Computed values

Q: What does DFT (LDA) give for a thin (001)-oriented layer of TiGe₂ (about 11 Å thick, with niobium in place of the outermost titanium)?
A: The electron work function is 4.30 eV.

Task: estimate the DFT (LDA) result for a neutral Sb vacancy (site 1 of 2) in a sheet of GeSb2Se4 (28-atom cell) (remark: doubtful).
Answer: electron work function 5.64 eV

Q: What does DFT-PBE give for the (11-20) surface of La3ScGe3 [P-6m2] (4.7 Å film)?
A: The electron work function is 2.88 eV.

Q: What does DFT-PBE give for a monoclinic NiP₂(001) slab [C2/c] (14.5 Å thick)?
A: The electron work function is 5.00 eV.